Computed values

Crystal  Space group  System  Functional  Theoretical band gap [eV]
CaYSeS  R3m  -  HSE06  0.00
ZrPtO₄  I4₁md  same cell size and shape as TiPtO₄  vdW-DF-C09  1.33
FeCr₂S₄  C2/m  -  HSE03  0.00
Rb2AsOF5  I4mm  -1% biaxial strain in the (110) plane  HISS  6.51